Calculated properties

1. Ca2RhAl3 [P63/mmc], (10-10) surface, 4.8 Å film: DFT (r2SCAN) mean distance to the nearest neighbour 2.785 Å, distance between the film's outermost nuclei 3.444 Å, shortest distance between two atoms 2.593 Å
2. C40 tantalum digermanide, (11-20)-oriented surface, 9.1-Å-thick slab: DFT (r2SCAN) mean distance to the nearest neighbour 2.615 Å, distance between the film's outermost nuclei 7.559 Å, shortest distance between two atoms 2.576 Å
3. hexagonal CsRbSe4Y2 [P-6m2], (11-20)-oriented surface, 10.4-Å-thick slab: hybrid DFT (HSE06) mean distance to the nearest neighbour 2.942 Å, distance between the film's outermost nuclei 9.855 Å, shortest distance between two atoms 2.711 Å
4. NiSi, (001) film, about 8 Å thick, with Ti for the outermost Ni: DFT (PBEsol) mean distance to the nearest neighbour 2.322 Å, height between the outermost atoms 7.734 Å, distance from a replaced site to the nearest atom of the rest of the film 2.559 Å
5. tetragonal Mn3Ni2 [P4/mmm], (110)-oriented surface, 7.8-Å-thick slab: DFT (r2SCAN) mean distance to the nearest neighbour 2.483 Å, distance between the film's outermost nuclei 6.312 Å, shortest distance between two atoms 2.394 Å
6. tetragonal BaCa2Mg [P4/mmm], (110)-oriented surface, 5.5-Å-thick slab: DFT (r2SCAN) mean distance to the nearest neighbour 3.527 Å, distance between the film's outermost nuclei 3.312 Å, shortest distance between two atoms 3.267 Å
7. orthorhombic CuO2Rb [Cmcm], (100)-oriented surface, 7.3-Å-thick slab: hybrid DFT (HSE06) mean distance to the nearest neighbour 2.034 Å, distance between the film's outermost nuclei 4.770 Å, shortest distance between two atoms 1.809 Å
8. tetragonal Cd4SSe2Te [I-42m], (100)-oriented surface, 9.2-Å-thick slab: hybrid DFT (HSE06) mean distance to the nearest neighbour 2.530 Å, distance between the film's outermost nuclei 7.042 Å, shortest distance between two atoms 2.395 Å
9. AsNi3S, slab model of the (010) surface, slab thickness of about 13 Å, indexed in the ordered cell, S atoms nearest the surface replaced with Se: DFT (PBEsol) mean distance to the nearest neighbour 2.237 Å, height between the outermost atoms 11.59 Å, distance from a replaced site to the nearest atom of the rest of the film 2.296 Å
10. Heusler Cu2InSm, (110)-oriented surface, 4.7-Å-thick slab: DFT (PBEsol) (remark: not the ground state) mean distance to the nearest neighbour 2.659 Å, distance between the film's outermost nuclei 3.295 Å, shortest distance between two atoms 2.556 Å
11. PdZrSb2, (100) film, about 8 Å thick (on the ordered crystal's own axes), with Sn for the outermost Sb: DFT (PBEsol) mean distance to the nearest neighbour 2.794 Å, height between the outermost atoms 7.037 Å, distance from a replaced site to the nearest atom of the rest of the film 2.691 Å
12. MgTiIrGa [F-43m], (110) surface, 6.6 Å film: DFT (r2SCAN) mean distance to the nearest neighbour 2.593 Å, distance between the film's outermost nuclei 5.806 Å, shortest distance between two atoms 2.544 Å
13. tetragonal AuBa2O4 [I4/mmm], (001)-oriented surface, 12.9-Å-thick slab: DFT (r2SCAN) mean distance to the nearest neighbour 2.241 Å, distance between the film's outermost nuclei 10.58 Å, shortest distance between two atoms 2.031 Å
14. ScTiN [Pnma], (100) surface, 8.0 Å film: DFT (r2SCAN) mean distance to the nearest neighbour 2.100 Å, distance between the film's outermost nuclei 7.951 Å, shortest distance between two atoms 2.019 Å
15. orthorhombic Ge6Mo2W [Fmmm], (010)-oriented surface, 8.2-Å-thick slab: DFT (r2SCAN) mean distance to the nearest neighbour 2.648 Å, distance between the film's outermost nuclei 6.771 Å, shortest distance between two atoms 2.628 Å
16. AuPt4, slab model of the (101) surface, ≈10-Å-thick layer, film plane {531} in the underlying cubic frame, outermost Pt exchanged for Ni: DFT (PBEsol) mean distance to the nearest neighbour 2.562 Å, height between the outermost atoms 8.384 Å, distance from a replaced site to the nearest atom of the rest of the film 2.429 Å
17. GaMnNi3, slab model of the (110) surface, slab thickness of about 8 Å, indexed in the ordered cell, Ni atoms nearest the surface replaced with Au: DFT (PBEsol) mean distance to the nearest neighbour 2.434 Å, height between the outermost atoms 7.534 Å, distance from a replaced site to the nearest atom of the rest of the film 2.540 Å
18. CaIrLa2, slab model of the (11-20) surface, slab thickness of about 8 Å, indexed in the ordered cell, Ca atoms nearest the surface replaced with Y: DFT (PBEsol) mean distance to the nearest neighbour 2.927 Å, height between the outermost atoms 6.099 Å, distance from a replaced site to the nearest atom of the rest of the film 3.526 Å
19. tetragonal Au2NiZn [P4mm], (110)-oriented surface, 4.0-Å-thick slab: DFT (r2SCAN) mean distance to the nearest neighbour 2.488 Å, distance between the film's outermost nuclei 2.476 Å, shortest distance between two atoms 2.392 Å
20. trigonal Ag3LaSb2 [P-3m1], (10-10)-oriented surface, 4.0-Å-thick slab: DFT (r2SCAN) mean distance to the nearest neighbour 2.817 Å, distance between the film's outermost nuclei 2.519 Å, shortest distance between two atoms 2.713 Å
21. monoclinic Ag2GeHgSeTe3 [Cm], (010)-oriented surface, 13.3-Å-thick slab: DFT (r2SCAN) mean distance to the nearest neighbour 2.566 Å, distance between the film's outermost nuclei 13.31 Å, shortest distance between two atoms 2.383 Å
22. Co2CuAl2 [I4/mmm], (110) surface, 4.0 Å film: DFT (PBEsol) mean distance to the nearest neighbour 2.375 Å, distance between the film's outermost nuclei 2.244 Å, shortest distance between two atoms 2.231 Å
23. monoclinic Al4As3InP2 [Cm], (010)-oriented surface, 4.0-Å-thick slab: hybrid DFT (HSE06) mean distance to the nearest neighbour 2.352 Å, distance between the film's outermost nuclei 2.786 Å, shortest distance between two atoms 2.284 Å
24. monoclinic CoNi3Pd [Cm], (010)-oriented surface, 6.4-Å-thick slab: DFT (r2SCAN) mean distance to the nearest neighbour 2.390 Å, distance between the film's outermost nuclei 5.310 Å, shortest distance between two atoms 2.344 Å
25. tetragonal Ge6Ir4Y [I-42m], (100)-oriented surface, 9.9-Å-thick slab: DFT (r2SCAN) mean distance to the nearest neighbour 2.476 Å, distance between the film's outermost nuclei 8.909 Å, shortest distance between two atoms 2.367 Å
26. monoclinic BiCsN [C2/m], (010)-oriented surface, 8.1-Å-thick slab: DFT (r2SCAN) mean distance to the nearest neighbour 2.484 Å, distance between the film's outermost nuclei 5.794 Å, shortest distance between two atoms 1.108 Å
27. rhombohedral Cl6HgMnRb2 [R-3], (11-20)-oriented surface, 10.9-Å-thick slab: hybrid DFT (HSE06) (remark: not the ground state) mean distance to the nearest neighbour 2.547 Å, distance between the film's outermost nuclei 10.86 Å, shortest distance between two atoms 2.316 Å
28. cubic strontium boride [Pm-3m], (110)-oriented surface, 14.8-Å-thick slab: DFT (r2SCAN) mean distance to the nearest neighbour 1.881 Å, distance between the film's outermost nuclei 13.54 Å, shortest distance between two atoms 1.609 Å
29. AgCu3Ni2Sn2 [R-3m], (11-20) surface, 10.7 Å film: DFT (r2SCAN) mean distance to the nearest neighbour 2.520 Å, distance between the film's outermost nuclei 9.166 Å, shortest distance between two atoms 2.421 Å
30. trigonal AuBi2Ni [P-3m1], (10-10)-oriented surface, 3.8-Å-thick slab: DFT (r2SCAN) mean distance to the nearest neighbour 2.692 Å, distance between the film's outermost nuclei 2.130 Å, shortest distance between two atoms 2.681 Å
31. monoclinic CaO5TeZn [C2/c], (010)-oriented surface, 9.2-Å-thick slab: hybrid DFT (HSE06) mean distance to the nearest neighbour 1.914 Å, distance between the film's outermost nuclei 8.036 Å, shortest distance between two atoms 1.749 Å
32. Ca4O3F2 [C2/m], (001) surface, 14.3 Å film: hybrid DFT (HSE06) mean distance to the nearest neighbour 2.299 Å, distance between the film's outermost nuclei 12.53 Å, shortest distance between two atoms 2.252 Å